{"formula": "Th4Pt3AuCdBi", "sg": "Pm", "xc": "DFT-r2SCAN", "shear modulus [GPa]": 32, "Young's modulus [GPa]": 88}
{"formula": "Ti5B8C", "sg": "R-3m", "xc": "DFT-r2SCAN", "shear modulus [GPa]": 255.8, "Young's modulus [GPa]": 577}
{"formula": "TlNi2Te2", "sg": "I4/mmm", "xc": "DFT-r2SCAN", "shear modulus [GPa]": 19, "Young's modulus [GPa]": 49}
{"formula": "Zn5FeScO8", "sg": "R3m", "xc": "r²SCAN+U", "shear modulus [GPa]": 53, "Young's modulus [GPa]": 143}
{"formula": "ScFe6Si6", "sg": "P6/mmm", "xc": "DFT-PBEsol", "shear modulus [GPa]": 124, "Young's modulus [GPa]": 309}
{"formula": "CuFeO2", "sg": "R-3m", "xc": "r²SCAN+U", "shear modulus [GPa]": 49, "Young's modulus [GPa]": 134}
{"formula": "Al2V2S5", "sg": "R-3m", "xc": "r²SCAN+rVV10", "shear modulus [GPa]": 26, "Young's modulus [GPa]": 66}
{"formula": "Cr4SeS5", "sg": "P1", "xc": "r²SCAN+rVV10", "shear modulus [GPa]": 56, "Young's modulus [GPa]": 134}
{"formula": "Na2ZnBe2O4", "sg": "Cm", "xc": "DFT-r2SCAN", "shear modulus [GPa]": 25, "Young's modulus [GPa]": 65}
{"formula": "Cs3PdPb4", "sg": "Pmmn", "xc": "DFT-r2SCAN", "shear modulus [GPa]": 5, "Young's modulus [GPa]": 13}
{"formula": "AlV3O6", "sg": "Ia-3", "xc": "r²SCAN+U", "shear modulus [GPa]": 92, "Young's modulus [GPa]": 241}
{"formula": "Hf3SiC2", "sg": "P63/mmc", "xc": "DFT-r2SCAN", "shear modulus [GPa]": 137, "Young's modulus [GPa]": 332}